Simulation summary

- monoclinic HfO2 in P21/c: SevenNet-0 (machine-learned potential) energy difference ΔE with respect to the fluorite structure -84.88 meV/atom